Simulation summary

Formula & Space group & Theory & Remark & Formation energy [eV per atom] \\
\hline
Sc2Mg3Ge & No. 6 & r2SCAN+SOC & doubtful: it includes the strain energy of another functional's geometry & -0.18 \\
Sn2Pb11Si & R3m & PET-MAD-S 1.6 (machine-learned potential) & - & 0.22 \\